{"compound": "the reaction SiI3OC(CH3)(CHC(CH3)(O))* → SiI2OC(CH3)(CHC(CH3)(O))* + I* on Ni/Si-terminated NiSi(010) (axes b < a < c)", "method": "harmonic transition-state theory on r2SCAN+rVV10//rev-vdW-DF2", "remark": "the same calculation in rev-vdW-DF2 missed its lab check on barriers; a lower, chelated state may have been missed; the barrier may be too low, as DFT didn't follow the whole path; it probably has a faster way to split", "log10 of the forward rate constant in s⁻¹ (200 °C)": 9.2, "log10 of the forward rate constant in s⁻¹ (300 °C)": 9.9, "log10 of the forward rate constant in s⁻¹ (400 °C)": 10.3}
{"compound": "As dangling bond (backed by one As, one Ga and one In) with added O near the interface of Al₂O₃ on As-terminated In₀.₅Ga₀.₅As(001)", "system": "depth 0.9 Å in the In₀.₅Ga₀.₅As, upper As-terminated (001) face against Al₂O₃, interface 1", "method": "r²SCAN", "remark": "one site in one model; shallow levels aren't counted; a lower structure may be missing; the passivant also bonds to other atoms", "stable charge across the gap of In0.5Ga0.5As [e]": -1}
{"compound": "hexagonal gallium nitride", "system": "defect pair of a nitrogen-site vacancy and an arsenic substitutional on nitrogen, total magnetization (μB): 0 for q = +3, 1 for q = +2, metastable minimum for q = +2", "method": "DD-r2SCAN + one-dimensional multiphonon theory with HSE06 coupling", "remark": "one charge is never the lowest (negative U); the repulsion is overstated; such values missed their lab check badly, and real capture can be far faster", "direct multiphonon capture cross-section at 300 K (hole capture at charge +2) [cm²]": 2.7e-19}
{"compound": "wurtzite aluminum nitride", "system": "defect pair of an oxygen substitutional on nitrogen and a carbon substitutional on nitrogen, charge +1, spin 1/2, about C1 symmetry, nucleus: Al with 3 N at 1.86 to 1.89 Å and 1 C at 2.04 Å, 2.04 Å from the atom with the most spin", "method": "PBEsol on HSE06 geometries", "remark": "the isotropic part lacks core polarization", "isotropic ²⁷Al hyperfine coupling a [MHz]": 40.7, "axial ²⁷Al hyperfine coupling b (A∥ = a + 2b) [MHz]": 15.7}